DD-PBE0 run on hydrogen interstitial (H_i) in a-In-Ga-Zn-O with In:Ga:Zn = 3:1:1, model 4 (168 atoms/cell), Fermi level at EC, reservoir ½H2 (remark: a learned potential made the glass; the activation energy is too high, to judge by measurements) finished: ΔEf(min) + ΔEm(long-range) for charge state +1 = 0.24 eV
r²SCAN run on hydrogen interstitial (H_i) in a-In-Ga-Zn-O with In:Ga:Zn = 1:4:1, model 7 (174 atoms/cell), Fermi level at EC, reservoir ½H2 (remark: a learned potential made the glass; the activation energy is too high, to judge by measurements) finished: ΔEf(min) + ΔEm(long-range) for charge state +1 = 0.43 eV
DD-PBE0 run on an O vacancy in amorphous Ga2O3, 180-atom sample no. 1, Fermi level at the conduction band minimum, against ½O2 (remark: a learned potential made the glass; not checked against measurements; the highest saddle's energy is only estimated) finished: ΔEf(min) + ΔEm(long-range) for charge state +2 = 6.82 eV
r²SCAN run on V_O in a-In-Ga-Zn-O (In:Ga:Zn = 2:1:3), model 4 (162 atoms/cell), Fermi level at EC, reservoir ½O2 (remark: a learned potential made the glass; not checked against measurements; corrected for the glass's own relaxation) finished: ΔEf(min) + ΔEm(long-range) for charge state +2 = 2.91 eV
r²SCAN run on interstitial H in amorphous In-Ga-Zn oxide (In:Ga:Zn = 3:1:2), 168-atom sample no. 4, Fermi level at the conduction band minimum, against ½H2 (remark: a learned potential made the glass; the activation energy is too high, to judge by measurements) finished: ΔEf(min) + ΔEm(long-range) for charge state +1 = -0.36 eV
HISS run on interstitial H in amorphous InGaZnO4 of low density (5.53 g/cm³), 168-atom sample no. 5, Fermi level at the conduction band minimum, against ½H2 (remark: a learned potential made the glass; the activation energy is too high, to judge by measurements) finished: ΔEf(min) + ΔEm(long-range) for charge state +1 = 0.70 eV
DD-PBE0 run on interstitial H in amorphous In-Ga-Zn oxide (In:Ga:Zn = 3:2:1), 174-atom sample no. 8, Fermi level at the conduction band minimum, against ½H2 (remark: a learned potential made the glass; the activation energy is too high, to judge by measurements) finished: ΔEf(min) + ΔEm(long-range) for charge state +1 = 0.51 eV
r²SCAN run on V_O in a-Ga-Zn-O (Ga:Zn = 2:1), average over samples, Fermi energy at the conduction band bottom, with respect to ½O2 (remark: a learned potential made the glass; not checked against measurements) finished: ΔEf(min) + ΔEm(long-range) for charge state +2 = 4.58 eV
r²SCAN run on hydrogen interstitial (H_i) in a-In-Ga-Zn-O with In:Ga:Zn = 2:1:2, model 4 (161 atoms/cell), Fermi level at EC, reservoir ½H2 (remark: a learned potential made the glass; the activation energy is too high, to judge by measurements; corrected for the glass's own relaxation) finished: ΔEf(min) + ΔEm(long-range) for charge state +1 = -0.28 eV
HISS run on hydrogen interstitial (H_i) in a-In-Ga-Zn-O with In:Ga:Zn = 4:2:3, model 2 (168 atoms/cell), Fermi level at EC, reservoir ½H2 (remark: a learned potential made the glass; the activation energy is too high, to judge by measurements; the highest saddle's energy is only estimated) finished: ΔEf(min) + ΔEm(long-range) for charge state +1 = 0.43 eV
DD-PBE0 run on interstitial H in amorphous In-Ga-Zn oxide (In:Ga:Zn = 5:1:6), 162-atom sample no. 2, Fermi level at the conduction band minimum, against ½H2 (remark: a learned potential made the glass; the activation energy is too high, to judge by measurements) finished: ΔEf(min) + ΔEm(long-range) for charge state +1 = 0.23 eV
r²SCAN run on an O vacancy in amorphous Ga-Zn oxide (Ga:Zn = 1:2), 156-atom sample no. 3, Fermi level at the conduction band minimum, against ½O2 (remark: a learned potential made the glass; not checked against measurements; corrected for the glass's own relaxation) finished: ΔEf(min) + ΔEm(long-range) for charge state +2 = 4.28 eV